Computed values

When a surface Ru atom (bonded to 9 Ru, and to O of the adsorbate; 1.2 Å below the adsorbate-free surface's top heavy atom) beside intact adsorbed HCOOH on (0001) face of ruthenium with 25% of its hcp hollows filled by oxygen in a 2×2 superstructure (θ = 0.99 nm⁻²) is calculated with PBEsol ΔSCF on r2SCAN+rVV10 geometries, the ruthenium 3d5/2 electron binding energy below the Fermi level after calibration against a single experimental peak is 279.78 eV and the Ru 3d5/2 core-level shift with respect to the substrate line is -0.21 eV.